compound  symmetry  case  method  remark  result
WIr2Ga  P4/mmm  (110) surface, 10.0 Å film  DFT-LDA  doubtful: it includes the strain energy of another functional's geometry  surface energy γ 3.14 J m⁻²
tetragonal FeCo4Ga5  P4/mmm, #123  (110) slab, 8.0 Å thin film  DFT (PBEsol)  -  average nearest-neighbour interatomic distance 2.411 angstrom; geometric slab thickness excluding atomic radii 6.659 angstrom; minimum distance between any two atoms 2.377 angstrom
Y10In3Te3  P-62m  neutral In-on-Te antisite, 32-atom cell, from the pure elements  BEEF-vdW  doubtful: it includes the strain energy of another functional's geometry  defect formation energy 1.40 eV
TiRu2Ni2Al3  Cm  Mo substituting for Ti, 1 in 4  HSE06 hybrid DFT  -  ΔE_sub 2.62 eV
CuSiO3  Pmma  Cd substituting for Cu, 1 in 8  r2SCAN-L  not the ground state  cell spin magnetic moment 7 Bohr magnetons; highest spin moment of any atom 0.673 Bohr magnetons
CaScAu4Al2  R-3m  Si substituting for Al, 1 in 8  r2SCAN+D3(BJ)  doubtful  ΔE_sub 0.83 eV
GdPdSb2  P4/nmm  (100) surface, 8.8 Å film  r2SCAN meta-GGA  -  net magnetization 1.83 μB per atom
In2Si2O7  Fd-3m  Cr substituting for Si, 1 in 8  r2SCAN meta-GGA  doubtful  ΔE_sub 2.62 eV
rhombohedral Si4C  R-3m, #166  (11-20) slab, 7.0 Å thin film  HSE06 hybrid DFT  -  work function 4.49 eV
monoclinic Sc3GeTe2  C2/c, #15  -  PET-OMat-S (machine-learned potential)  -  bulk modulus B0 65 GPa
orthorhombic In3As2Sb  Cmc2_1, #36  (110) slab, 8.6 Å thin film  HISS+SOC  -  VBM depth below vacuum 5.41 eV
tetragonal Ca5GaGe2  I4/mcm, #140  tin atom occupying a gallium lattice site, substitution level 1/4  DFT-LDA  doubtful: the average over energy may be far from the value at the Fermi level itself, and can even change the other way  D(E) averaged from about 0.4 eV below to about 0.4 eV above EF 0.591 states/eV per atom
In2Al2N3P  P3m1  (11-20) surface, 6.8 Å film  r2SCAN+SOC  doubtful: it includes the strain energy of another functional's geometry  surface energy γ 0.49 J m⁻²
cubic MgScRhPd  F-43m, #216  (110) slab, 8.9 Å thin film  PET-MAD-S 1.6 (machine-learned potential)  -  surface energy γ 1.54 J m⁻²
tetragonal Ti2CoCu  P4mm, #99  -  SevenNet-l3i5 (machine-learned potential)  doubtful: it relaxed to a cell whose proportions differ from the given one's by over 8%; without LO-TO splitting  highest optical phonon frequency at Γ 297 1/cm
tetragonal Hf3MnIr2  P4/mmm, #123  (110) slab, 6.9 Å thin film  HSE06 hybrid DFT  doubtful: it includes the strain energy of another functional's geometry  surface energy γ 1.44 J m⁻²
CaSc2Zn9  C2/m  -  MACE-MPA-0 (machine-learned potential)  -  minimum optical phonon frequency ω_min at the Γ point (imaginary modes negative) 67.74 1/cm
PdSi  P4/nmm  -  DFT (PBEsol)  -  bulk modulus B0 174 GPa
orthorhombic Cu2FeSiSe4  Fmm2, #42  antimony atom occupying a silicon lattice site, substitution level 1/4  DFT (PBEsol)  doubtful  cell spin magnetic moment 0.294 Bohr magnetons; highest spin moment of any atom 3.027 Bohr magnetons
orthorhombic LaPdSn2  Cmcm, #63  (100) slab, 4.5 Å thin film  HSE06 hybrid DFT  -  work function 3.80 eV
hexagonal WMo2CrN4  P-6m2, #187  (11-20) slab, 4.2 Å thin film  PBEsol+DMFT  -  long-time d-shell moment in the paramagnet (maximum over sites) 1.036 Bohr magnetons; largest instantaneous d-shell magnetic moment 2.141 Bohr magnetons; quasiparticle mass renormalization 1.577
Ni3Cu4  C2/m  -  DFT (PBEsol)  -  minimum optical phonon frequency ω_min at the Γ point (imaginary modes negative) 35.67 1/cm
tetragonal CaCoPdGe2  I-4m2, #119  -  HISS  -  D(E) averaged from about 0.4 eV below to about 0.4 eV above EF 0.315 states/eV per atom; electron spin polarization in an energy window around EF 5.06 %; highest spin moment of any atom 1.896 Bohr magnetons
Cu2HgSnSSe3  Cm  In substituting for Sn, 1 in 4  r2SCAN meta-GGA  -  lattice parameter along the a axis 8.156 angstrom; cell parameter along the b axis 8.166 angstrom; cell parameter along the c axis 7.001 angstrom; doped-site bond distance d_avg, averaged over the 4 nearest neighbours 2.570 angstrom; lattice volume change on a per-atom basis -0.180 %